Simulation summary

Within DFT-HSE06, O-vacancy defect near the interface between GeO₂ and Ge(001) (1.9 Å into the amorphous GeO2 from interface 1, total charge 0, reaction: Ge-Ge + H2 → Ge-H + H-Ge) (remark: one path at one site in one model; may include a change elsewhere in the stack; not checked against measurements) is found to have an initial-state energy on the reaction path, measured from the bare neutral site and isolated H₂ of 0.23 eV, an apparent activation energy relative to the separated neutral site and gas-phase H₂ of 2.52 eV and a relative energy of the final state (zero: separated neutral site and H₂ gas molecule) of 0.66 eV.
a regular Hf-O bond near the interface of amorphous HfO2 on monolayer MoS2 (2.1 Å into the amorphous HfO2 from interface 1, total charge 0, reaction: Hf-O + H2 → Hf-H + H-O) was studied in RPBE (remark: one path at one site in one model; not checked against measurements), where its initial-state energy on the reaction path, measured from the bare neutral site and isolated H₂ equals 0.94 eV, its apparent activation energy relative to the separated neutral site and gas-phase H₂ equals 1.47 eV and its relative energy of the final state (zero: separated neutral site and H₂ gas molecule) equals 1.36 eV.
Within HISS, a regular Zn-O bond near the interface of amorphous HfO2 on amorphous In3GaZn2O8 (0.9 Å into the amorphous HfO2 from interface 1, total charge 0, reaction: Zn-O + H2 → Zn-H + H-O) (remark: one path at one site in one model; the bonds that change differ from those named; not checked against measurements) is found to have an initial-state energy on the reaction path, measured from the bare neutral site and isolated H₂ of 0.40 eV, an apparent activation energy relative to the separated neutral site and gas-phase H₂ of 1.65 eV and a relative energy of the final state (zero: separated neutral site and H₂ gas molecule) of 0.44 eV.
Within r2SCAN+rVV10, a regular As-As bond near the Al₂O₃/As-terminated GaAs(001) interface (1.0 Å into the GaAs from interface 1, the upper As-terminated (001) face of GaAs against Al2O3, total charge 0, reaction: As-As + H2 → As-H + H-As) (remark: one path at one site in one model; not checked against measurements) is found to have an initial-state energy on the reaction path, measured from the bare neutral site and isolated H₂ of -0.01 eV, an apparent activation energy relative to the separated neutral site and gas-phase H₂ of 1.38 eV and a relative energy of the final state (zero: separated neutral site and H₂ gas molecule) of 0.46 eV.
Within DFT-HSE06, an O vacancy near the interface between amorphous Al₂O₃ and bixbyite In₂O₃(001), Al₂O₃ on top (2.4 Å into the bixbyite In2O3 from interface 1, total charge 0, reaction: the O vacancy + H2 → 2 H on its cations) (remark: one path at one site in one model; not checked against measurements) is found to have an initial-state energy on the reaction path, measured from the bare neutral site and isolated H₂ of 1.48 eV and an apparent activation energy relative to the separated neutral site and gas-phase H₂ of 1.91 eV.
an O vacancy near the interface of HfO₂/SiO₂ on the (001) surface of Si (0.3 Å into the Si from interface 1, the upper (001) face of Si against SiO2, total charge 0, reaction: Si-Si + H2 → Si-H + H-Si) was studied in DFT-HSE06 (remark: one path at one site in one model; not checked against measurements), where its initial-state energy on the reaction path, measured from the bare neutral site and isolated H₂ equals -0.20 eV, its apparent activation energy relative to the separated neutral site and gas-phase H₂ equals 2.19 eV and its relative energy of the final state (zero: separated neutral site and H₂ gas molecule) equals 0.63 eV.
Within r2SCAN+rVV10, V_O defect in the interface region of a-SiO₂ on a-InGaZnO₄ (0.1 Å into the amorphous SiO2 from interface 2, total charge 0, reaction: the O vacancy + H2 → 2 H on its cations) (remark: one path at one site in one model; not checked against measurements) is found to have an initial-state energy on the reaction path, measured from the bare neutral site and isolated H₂ of 0.35 eV, an apparent activation energy relative to the separated neutral site and gas-phase H₂ of 1.72 eV and a relative energy of the final state (zero: separated neutral site and H₂ gas molecule) of -0.54 eV.
regular network In-O bond near the interface of a-InGaZn₄O₇ with an a-HfO₂ overlayer (0.7 Å into the amorphous InGaZn4O7 from interface 2, total charge 0, reaction: In-O + H2 → In-H + H-O) was studied in HISS (remark: one path at one site in one model; not checked against measurements), where its initial-state energy on the reaction path, measured from the bare neutral site and isolated H₂ equals 0.16 eV, its apparent activation energy relative to the separated neutral site and gas-phase H₂ equals 1.72 eV and its relative energy of the final state (zero: separated neutral site and H₂ gas molecule) equals 0.14 eV.
an O vacancy near the amorphous Al₂O₃/β-Ga₂O₃(2̄01) interface (1.1 Å into the amorphous Al2O3 from interface 1, total charge 0, reaction: the O vacancy + H2 → 2 H on its cations) was studied in DFT-r2SCAN (remark: one path at one site in one model; not checked against measurements), where its initial-state energy on the reaction path, measured from the bare neutral site and isolated H₂ equals 1.44 eV, its apparent activation energy relative to the separated neutral site and gas-phase H₂ equals 1.81 eV and its relative energy of the final state (zero: separated neutral site and H₂ gas molecule) equals -0.81 eV.
regular network Al-O bond near the interface of a-Al₂O₃ with an a-HfO₂ overlayer (1.3 Å into the amorphous Al2O3 from interface 1, total charge 0, reaction: Al-O + H2 → Al-H + H-O) was studied in DFT-r2SCAN (remark: one path at one site in one model; the bonds that change differ from those named; not checked against measurements), where its initial-state energy on the reaction path, measured from the bare neutral site and isolated H₂ equals 0.83 eV, its apparent activation energy relative to the separated neutral site and gas-phase H₂ equals 2.17 eV and its relative energy of the final state (zero: separated neutral site and H₂ gas molecule) equals 1.82 eV.
a regular Si-N bond near the interface of nitrided SiO2 on 4H-SiC(11-20) (0.8 Å into the 4H-SiC from interface 1, total charge 0, reaction: Si-N + H2 → Si-H + H-N) was studied in HISS (remark: one path at one site in one model; not checked against measurements), where its initial-state energy on the reaction path, measured from the bare neutral site and isolated H₂ equals 0.26 eV, its apparent activation energy relative to the separated neutral site and gas-phase H₂ equals 2.39 eV and its relative energy of the final state (zero: separated neutral site and H₂ gas molecule) equals 1.23 eV.
Within HISS, regular network Ga-O bond near the interface of a-InGa₃Zn₂O₈ with an a-Al₂O₃ overlayer (0.9 Å into the amorphous InGa3Zn2O8 from interface 2, total charge 0, reaction: Ga-O + H2 → Ga-H + H-O) (remark: one path at one site in one model; not checked against measurements) is found to have an initial-state energy on the reaction path, measured from the bare neutral site and isolated H₂ of 0.55 eV, an apparent activation energy relative to the separated neutral site and gas-phase H₂ of 1.60 eV and a relative energy of the final state (zero: separated neutral site and H₂ gas molecule) of 1.16 eV.
Within r2SCAN+rVV10, an O vacancy near the monoclinic-HfO₂(001)/amorphous-SiO₂ interface (2.5 Å into the monoclinic HfO2 from interface 1, total charge 0, reaction: among the atoms of the O vacancy + H2, a step that breaks Hf-H and forms Hf-H and Hf-H) (remark: one path at one site in one model; the start was held apart, and is no minimum; not checked against measurements) is found to have an initial-state energy on the reaction path, measured from the bare neutral site and isolated H₂ of 0.10 eV.
Within r2SCAN+rVV10, a regular Ga-O bond near the interface of amorphous Al2O3 on amorphous InGaZnO4 (2.3 Å into the amorphous InGaZnO4 from interface 1, total charge 0, reaction: among the atoms of Ga-O + H2, a step that breaks Ga-O, In-O, In-O, In-O, Zn-O, Zn-O, Zn-O, O-Al and H-H and forms In-O, In-O, Zn-O, Zn-H, Zn-O, O-H and O-Al) (remark: one path at one site in one model; may include a change elsewhere in the stack; not checked against measurements) is found to have an initial-state energy on the reaction path, measured from the bare neutral site and isolated H₂ of 0.36 eV and a relative energy of the final state (zero: separated neutral site and H₂ gas molecule) of 1.06 eV.
Within DFT-r2SCAN, O-vacancy defect near the interface between Si₄O₅N₂ and Si(001) (1.9 Å into the amorphous Si4O5N2 from interface 1, total charge 0, reaction: Si-Si + H2 → Si-H + H-Si) (remark: one path at one site in one model; not checked against measurements) is found to have an initial-state energy on the reaction path, measured from the bare neutral site and isolated H₂ of 0.37 eV, an apparent activation energy relative to the separated neutral site and gas-phase H₂ of 2.14 eV and a relative energy of the final state (zero: separated neutral site and H₂ gas molecule) of 0.02 eV.
near-interfacial oxygen vacancy in the Al₂O₃/GaN(0001) system (2.7 Å into the amorphous Al2O3 from interface 1, the Ga face, (0001), of GaN against Al2O3, total charge 0, reaction: the O vacancy + H2 → 2 H on its cations) was studied in RPBE (remark: one path at one site in one model; the reactants have a lower arrangement; not checked against measurements), where its initial-state energy on the reaction path, measured from the bare neutral site and isolated H₂ equals 1.72 eV.